Task: estimate the CCSD(T) with measured sublimation enthalpies result for the reaction MoO2(acac)2(g) → Mo(s) + 2 C2H2(g) + 6 CO(g) + 5 H2(g) (acac: acetylacetonate).
Answer: reaction enthalpy ΔH at T = 298 K 10.32 eV